Calculated properties

crystal  case  functional  remark  NQCC C_Q for ¹⁷O [MHz]
amorphous InZnO_x (In/Zn = 1/3)  O atom (bonded to 3 In and 1 Zn at 1.98 to 2.31 Å), no defects, quench #2  LAK on r²SCAN geometries  such values missed their lab check; a learned potential made the glass; the sign means little, as η is near 1  1.55